DFT results

Task: estimate the r2SCAN+rVV10 result for a NiTe₂(0001) [P-3m1]/TiAl(101) [P4/mmm] stack.
Answer: work of separation 1.74 J m-2, shortest distance across the interface 2.66 Å and work function of NiTe₂ minus that of TiAl 0.27 eV

Q: What does r2SCAN+rVV10 give for a Ba₃SiO₅(110) [I4/mcm]/Sr₂Sn(100) [Pnma] stack?
A: The work of separation is 1.19 J m-2, the shortest distance across the interface is 2.34 Å and the interfacial dipole shift is -1.25 eV.

Task: estimate the r2SCAN+rVV10 result for Fm-3m NaCl(100) on Cmcm Sr3Sn2O7(100).
Answer: work of separation 0.92 J m-2, shortest distance across the interface 2.35 Å and interfacial dipole shift 1.18 eV

Q: What does r2SCAN+rVV10 give for a GeO₂(101) [P4₂/mnm]/Bi₂Te₃(0001) [R-3m] stack?
A: The work of separation is 0.28 J m-2, the shortest distance across the interface is 3.13 Å and the interfacial dipole shift is 0.39 eV.